Calculated properties

crystal & space group & case & theory & remark & result \\
\hline
Si-I & - & defect pair of interstitial Si and Ge at a substitutional site, charge +2, C2v symmetry, atom: the defect's Si, with 9 Si and 1 Ge as neighbours & PBEsol at r2SCAN's lattice & - & highest local vibrational mode (LVM) frequency with only this atom allowed to move (64-site supercell, single-k-point sampling) 244 cm^-1 \\
wurtzite-structured GaN(0001) thin film with cobalt (0001) top and bottom electrodes shorted together & - & 8 cation planes thick, hcp Co strained to fit the film, abrupt single-domain model, planes counted from the interface that the polarization points away from & r2SCAN+rVV10 & not checked against measurements; an electrode reconstructed & N(E$_F$) in cation plane 1 0.024 per eV per cation; N(E$_F$) in cation plane 2 0.0024 per eV per cation; N(E$_F$) in cation plane 3 0.00034 per eV per cation; N(E$_F$) in cation plane 4 7.5e-05 per eV per cation; N(E$_F$) in cation plane 5 0.00029 per eV per cation; N(E$_F$) in cation plane 6 0.0019 per eV per cation \\
uncovered (111) face of rhodium & - & S atom (bonded to 2 H, and to 2 Rh of the surface) of intact adsorbed H2S, coverage 1.01 per nm² & RPBE ΔSCF on r2SCAN+rVV10 geometries & at best metastable, as a reacted form is lower & S 2p3/2 binding energy (referenced to the Fermi level, calibrated to one measured line) 164.15 eV \\
InGaZnO$_4$ & P2/m & defect pair of interstitial O and Al incorporated on the Zn sublattice, Ga and Zn ordered in rows, charge 0, spin 1/2, about C1 symmetry, nucleus: O with 1 Al at 1.79 Å, 1 Ga at 1.82 Å and 1 O at 2.05 Å, part of the defect and with the most spin & PBEsol on HSE06 geometries & this charge is never the stable one & ¹⁷O Fermi contact term -43.4 MHz; axial component of the ¹⁷O hyperfine tensor, (A∥ − A$_{iso}$)/2 -76.8 MHz; C$_Q$(¹⁷O) -7.24 MHz; site spin magnetisation (Voronoi-cell integration) 0.473 electrons \\
zinc-blende AlAs & F$\bar{4}$3m & Er incorporated on the Al sublattice, with the pure elements as reservoirs & rev-vdW-DF2 with HSE06 band edges & the guest's 4f shell is frozen; not checked against measurements & E$_{form}$ (E$_F$ at midgap) 0.17 eV; stable charge state q at midgap E$_F$ 0.00 e \\
gas-phase dissociative ionization e⁻ + InMe2(OPh) → InMe2 + OPh⁺ + 2 e⁻ & - & - & r2SCAN-D4//ωB97X-D3(BJ) & not checked against measurements & E$_{th}$ (thermochemical, 0 K) 11.47 eV \\
ordered Hf$_{0.5}$Zr$_{0.5}$O$_2$ & Cmmm & W incorporated on the Hf sublattice & r2SCAN & this charge state isn't settled & shortest W–O bond length, q = -2 2.02 Å; magnitude of the W displacement from its lattice site for defect charge -2 0.14 Å \\
amorphous In-Ga-Zn-O (In:Ga:Zn = 2:1:2) & - & Zn atom (neighbours O at 1.95, 1.97 and 2.04 Å; nearest metal Zn at 2.82 Å; 1.81 Å from the defect) with the most spin in its sphere at an O vacancy (charge +1; the missing O was bonded to 2 In and 2 Zn; nearest metals Zn at 1.8 Å, Zn at 1.9 Å, In at 2.2 Å, In at 2.6 Å and Ga at 3.3 Å) & LAK on r2SCAN geometries & a learned potential made the glass; it may ionize in a larger cell; this form is never the stable one in HSE06 & s-projected atomic spin population (PAW sphere) 0.051 electrons; spin-up minus spin-down p occupancy of the atom's PAW sphere 0.049 electrons; net spin of d character in the atom's projector augmented-wave sphere 0.007 electrons \\